* second transition state in the aqueous cleavage of the Si-H bond of Si(OSiH3)3-H (a cluster model of silicon's native oxide) by NH2O⁻, 3 further explicit waters, etchant at 1 mol/L, associative path; at this point: Si-O forms and H transfer: B3LYP-D4/C-PCM Si–H distance to the leaving group 1.508 Å, imaginary frequency magnitude 893 1/cm, r(Si–O, forming) 1.941 Å, angle between the incoming and leaving groups at the reaction center 86 deg
* the Si adatom on Si-terminated C49 HfSi2(021), ideal cut: PBEsol + transition-state theory with r²SCAN vibrations (remark: the same calculation in r2SCAN missed its lab check on pure metals' adatoms; a lower path may exist; another, rearranged cut of this plane is lower; this ideal face wouldn't be stable in equilibrium) log10 of the in-plane defect diffusivity perpendicular to [100] in cm²/s at 300 °C -12.2
* HCl adsorbed on Si-terminated ZrSi2(021) (axes c < a < b): RPBE//rev-vdW-DF2 (remark: the same calculation in rev-vdW-DF2 missed its lab check; some starts fell apart, so it may be short-lived) adsorption energy (negative values indicate binding) 0.18 eV
* amorphous SiO$_{2}$ with 4.1 OH/nm², reaction O-H* + MoO2Cl2 → O-MoO2Cl* + HCl at a full inhibitor layer of pyridine (bound by pyridine → pyridine*; 2.1 per nm²), less one molecule per cell,, supercell area 1.45 nm², p$_{gas}$ = 10 Pa: transition-state theory on optB88-vdW//r²SCAN+rVV10 (remark: not checked against measurements; one patch of a glass that a learned potential made; the slab has a lower form; with estimated vibrations) log10 of net reaction events per site per second at 250 °C, disregarding competing reactions 1.2, log10 of net reaction events per site per second at 400 °C, disregarding competing reactions 0.9, log10 of net reaction events per site per second at 550 °C, disregarding competing reactions 0.7
* outdiffusion of atomic carbon at the cobalt/silicon-terminated CoSi$_{2}$(110) surface, 1.2 × 10¹⁴ C atoms/cm², migration from the most favorable site 2.15–4.3 Å deep to the most favorable one no deeper than 2.15 Å: BEEF-vdW on rescaled rev-vdW-DF2 geometries (remark: not checked against measurements; metastable, as a structure with a displaced host atom lies lower; a lower route may have been missed; a lower minimum on the inner side makes the barrier from there higher) overall activation barrier E$_{a}$ (not ZPE-corrected) 0.45 eV
* gas-phase reaction Ir(EtCp)(cod) + HF → IrF(cod) + EtCpH, cod: 1,5-cyclooctadiene: PBE0-D3(BJ) absolute wavenumber of the transition state's imaginary normal mode 793 1/cm, breaking F-H bond length in the transition state 1.149 Å, breaking Ir-C bond length in the transition state 3.199 Å, C-H distance of the forming bond at the TS 1.396 Å, Ir-F distance of the forming bond at the TS 2.099 Å
* elementary step CH$_{3}$CC* → CH$_{2}$CC* + H* over the silicon-terminated (021) facet of C49-phase TiSi$_{2}$ (axis convention a < c < b): rev-vdW-DF2 (remark: not checked against measurements) reaction energy at infinite separation of the adsorbed species 0.23 eV
* the gas-phase reaction Mn(Me-amd)2 → Mn(Me-amd) + Me-amd, Me-amd: N,N'-dimethylacetamidinato: PBE0-D3(BJ) (remark: not checked against measurements) bond strength as the dissociation enthalpy at T = 298 K 364.9 kJ mol⁻¹, reaction entropy at 298 K and 1 bar 185 J/(mol K)
* scission of chemisorbed Ru(OH) into adsorbed RuO and adsorbed H on CsCl-type RuSi(110) with Ru/Si termination: harmonic transition-state theory on RPBE//rev-vdW-DF2 log10 k$_{fwd}$ (s⁻¹) at 200 °C -4.2, log10 k$_{fwd}$ (s⁻¹) at 300 °C -1.4, log10 k$_{fwd}$ (s⁻¹) at 400 °C 0.6, common logarithm of the rate constant of the back reaction in s⁻¹ per site, at 300 °C and unit coverages 2.9
* the reaction MoO2Br2* → MoO2Br* + Br* on Mo(110) precovered with 5.3 Br per nm², 1.12 nm² cell: harmonic transition-state theory on r²SCAN+rVV10//rev-vdW-DF2 (remark: the same calculation in rev-vdW-DF2 missed its lab check on clean surfaces' barriers; the barrier may be too high, as the path starts above the reactants' lowest state; the layer rearranges into a higher form than its reference, and a lower one may exist; may be too fast, as any rise to the separated fragments isn't counted) log10 of the reactive sticking coefficient at 300 °C, neglecting site blocking by the layer 0.0
* non-crystalline SiCN hydrogenated to 21 at.% H (cell formula Si$_{46}$N$_{32}$C$_{26}$H$_{28}$), one H2 molecule, passing through a ring of 8 Si, 4 C and 4 N at one cell's bottleneck, centered 1.62 Å from the nearest atom of the glass before gas insertion, closest approach H to H 1.57 Å: r²SCAN+rVV10 (remark: not checked against measurements; the glass is a bond-switching model; for the intact gas, which may also react with the glass) percolation barrier for permeation through the glass, measured from the free gas 0.59 eV, diffusion barrier (highest point on the lowest-barrier path through the glass, relative to the lowest-energy site) 0.74 eV, zero-point vibrational energy correction to the permeation barrier height 0.12 eV
* Pd at the Mo(001)/TiN(001) coincidence interface, 0.79 nm² of interface per solute atom, surface cell ratio 8:9, relative rotation 45°, residual TiN strain -0.7% / -0.7%: r2SCAN (remark: not checked against measurements; an idealized interface, with no sites tried inside the TiN) E$_{seg}$^FS, solute from a bulk substitutional site in Mo to the Mo fracture surface (negative = binding) -2.00 eV